| formula | space group | system | theory | remark | result |
|---|---|---|---|---|---|
| strontium gallium phosphide (SrGa2P2) | P63/mmc | - | PET-OMat-S (machine-learned potential) | - | energy of formation -0.66 eV per atom |
| Cu2Se3Si | Cc | - | MS1 | - | onset of strong absorption (10 per μm) 1.611 eV; reflectance at 589 nm 31.07 %; refractive index at 589 nm 3.333; extinction coefficient at 589 nm 0.753; refractive index at 193 nm 2.452; extinction coefficient at 193 nm 1.808 |
| CH4N2Se | P4/nmm | - | RS-DDH | - | theoretical smallest direct gap 5.932 eV |
| Ni7CuIn4 | P-6m2 | - | r2SCAN+rVV10 | doubtful: it includes the strain energy of another functional's geometry | energy of formation -0.02 eV per atom |
| vanadium titanium carbide (V4TiC5) | R-3m | - | r2SCAN+rVV10 | - | density of states within about 0.2 eV of the Fermi level 0.366 states/eV per atom |
| indium aluminum oxide (InAlO3) | R3c | - | G0W0+BSE | - | refractive index at 589 nm with excitons 1.970 |
| Cu2GePbS2Se2 | C2 | - | TASK | - | hole mass (harmonic mean over directions) 0.788 m_e |
| TiFe4In intermetallic | F-43m | +2.4% biaxial strain in the (111) plane, other dimensions held | DFT (PBEsol) | doubtful | density of states within about 0.2 eV of the Fermi level 0.691 states/eV per atom; spin polarisation near the Fermi level 9.32 %; largest spin moment on one atom 1.838 μB; magnetocrystalline anisotropy (positive for an easy axis) 0.001 meV/atom; magnetocrystalline anisotropy per volume (positive for an easy axis) 0.013 MJ/m³; orbital moment of the most magnetic element 0.047 μB |